Computed values

Crystal & Symmetry & System & Method & Result \\
\hline
Ga$_{4}$Al$_{3}$PAs$_{6}$ & R3m, No. 160 & ε_[0001] = -3%, uniaxial & r2SCAN & volume 22.0 Å³ per atom \\
Cs$_{2}$MgPbSe$_{4}$ & I$\bar{4}$2m, No. 121 & - & PBEsol+D3 & elastic constant C13 8.98 GPa; elastic constant C33 66.88 GPa; elastic constant C44 9.70 GPa; Poisson's ratio (Hill average) 0.287; longitudinal speed of sound in a polycrystal 2.613 km/s; transverse speed of sound in a polycrystal 1.427 km/s \\
LaScGa$_{4}$ & P6/mmm, No. 191 & - & SevenNet-0 (machine-learned potential) & shear modulus (Hill average) 16.68 GPa; Young's modulus (Hill average) 46.28 GPa; elastic constant C11 111.4 GPa; elastic constant C12 74.95 GPa; elastic constant C13 61.20 GPa; elastic constant C33 61.83 GPa \\
YbCo2 & Fd-3m & +1% biaxial strain in the (001) plane & SevenNet-0 (machine-learned potential) & lowest optical phonon at the zone centre (negative if imaginary) -62.08 cm⁻¹ \\
MoNb2N3 & P63/mmc & - & r2SCAN & formation energy -0.93 eV per atom \\
Sc$_{2}$AlN$_{3}$ & I4/mmm, No. 139 & - & r2SCAN & volume 10.5 Å³ per atom \\
Be$_{2}$Hg$_{2}$ZnS$_{5}$ & I$\bar{4}$m2, No. 119 & ε_[110] = -2.4%, uniaxial & HSE06 & calculated band gap 2.02 eV \\
VW$_{2}$ & I4/mmm, No. 139 & [001]–[110] shear strain: +4.5% & r2SCAN+SOC & density of states within about 0.2 eV of the Fermi level 0.446 states/eV per atom; mean Fermi velocity 6.544 10⁵ m/s; energy relative to the unstrained cell 8.596 meV/atom; shear stress 4.220 GPa \\